Computed values

1. monoclinic zirconia, Mg on the Zr site next to Cl on the O site, lowest-energy configuration for each charge state: DFT-HSE06 (remark: not checked against measurements) change in charged-state formation energy at E$_{F}$ = VBM, q = -1, hydrostatic ΔV/V = -1.5% 134 meV, change in charged-state formation energy at E$_{F}$ = VBM, q = -1, hydrostatic ΔV/V = +1.5% -150 meV, strain-induced shift in formation energy under +2% in-plane biaxial strain on (001), q = -1, E$_{F}$ = E$_{VBM}$ -298 meV, ΔE$_{f}$ (q = -1, E$_{F}$ = E$_{VBM}$) at -1% strain under uniaxial stress along [100] 69 meV, ΔE$_{f}$ (q = -1, E$_{F}$ = E$_{VBM}$) at +1% strain under uniaxial stress along [100] -74 meV
2. 4H-silicon carbide (space group P6$_{3}$mc), vanadium on the Si site next to a C-on-Si antisite, lowest-energy configuration for each charge state: DFT-HSE06 (remark: not checked against measurements) formation energy relative to the unstrained crystal at -1.5% hydrostatic volume strain, defect charge 0 -149 meV, formation energy relative to the unstrained crystal at +1.5% hydrostatic volume strain, defect charge 0 143 meV, change in defect formation energy at -2% biaxial strain in the (001) plane for charge state 0 -322 meV, change in defect formation energy at +2% biaxial strain in the (001) plane for charge state 0 243 meV, change in defect formation energy at -1% strain under uniaxial stress along [100] for charge state 0, most favorable orientation -79 meV, change in defect formation energy at +1% strain under uniaxial stress along [100] for charge state 0, most favorable orientation 20 meV